First-principles data

compound & symmetry & functional & remark & result & expt. \\
\hline
Nd$_2$IrAg & P2$_1$/m, #11 & r²SCAN & - & shear modulus 21 GPa; elastic modulus 57 GPa & - \\
Mg$_{12}$Zn$_3$GeSe$_{16}$ & I-43m, #217 & HSEsol & - & computed energy gap including spin-orbit interaction 2.19 eV; volumetric mass density 3.72 g/cm^3; signed distance to the hull of all other phases (positive above) 64 meV/atom & - \\
Mg$_3$FeSi$_4$O$_{12}$ & Pm, #6 & r²SCAN+U & the magnetic order is undecided & magnetic moment 0.00 μB per atom & - \\
LaMn3Ti4O12 & Im-3 & r²SCAN+U & - & volume 10.9 Å^3/atom & - \\
C$_{17}$H$_{23}$ & P-3, #147 & r²SCAN+rVV10 & - & shear modulus 29 GPa; elastic modulus 68 GPa & - \\
CsBaHfTaO$_6$ & Cmcm, #63 & r²SCAN & - & formation enthalpy -3.21 eV per atom & - \\
rock-salt MgSe & Fm-3m & r²SCAN+rVV10 & - & volumetric mass density 4.23 g/cm^3; signed distance to the hull of all other phases (positive above) -720 meV/atom; cohesive energy E$_c$ 3.73 eV per atom & density 4.21 g/cm³ (rock salt); MgSe (phase not stated): cohesive energy 662 kJ/mol, or 3.43 eV per atom (heats of formation) \\
V$_3$Ni$_9$Cu$_3$Zn & P2$_1$/m, #11 & r²SCAN & - & volume 11.1 Å^3/atom & - \\